Task: estimate the r²SCAN + one-dimensional multiphonon theory with HSE06 coupling result for a vanadium dopant on a Ga site in InGaZnO4 in P2/m, monoclinic (cation-ordered cell, M = 1 μB at charge +1, M = 2 μB at charge 0) (remark: the carrier changes its orbital on the way; one charge would lose its carrier to a band; from an extrapolated curve; other routes probably dominate; depends on where the coupling is taken; such values missed their lab check badly, and real capture can be far faster).
Answer: σn (direct multiphonon, 300 K, q = +1) 4.4e-20 cm²

Q: What does PBEsol ΔSCF on r²SCAN+rVV10 geometries give for a Zr atom (in C9H24N3Zr; bonded to 3 N, and to 3 O of the surface) of reacted Zr(NEtMe)4 (split into C9H24N3Zr (on O and Si) and C3H8N (on Si)) on dried amorphous SiO2 surface with strained, exposed Si and a free OH density of 1.4 nm⁻² (adsorbed at an areal density of 0.69/nm²) (remark: not checked against measurements; one small patch, and a learned potential made the glass; the surface is metastable, as it has a lower form; other products may be lower; less sure for a transition metal in a compound)?
A: The core-level Zr 3d5/2 binding-energy shift (relative to Zr bonded to 4 N in gaseous Zr(NEtMe)4) is 0.97 eV.

Q: What does DD-RSH-CAM give for Ta on Hf's site in HfO2 in Pca21 (remark: spin-orbit coupling matters here, and is left out; less sure for a partly filled d or f shell; an unsure finite-size correction; this method missed its lab check)?
A: The trap level Et − Ev (-3/-5) is 6.33 eV and the trap depth Ec − Et (-3/-5) is 0.77 eV.

Q: What does HSE06 at r²SCAN's lattice give for interstitial F next to interstitial O in diamond cubic Si in Fd-3m (charge -1, Cs symmetry, local vibrational mode: the 2nd highest of 2)?
A: The harmonic frequency calculated in the 64-atom host supercell with one k-point is 678 cm⁻¹.